First-principles data

DFT-LDA gives SrS3 (space group Aea2) (-1.2% biaxial strain in the (001) plane) a conduction-band effective mass of 0.61 m0.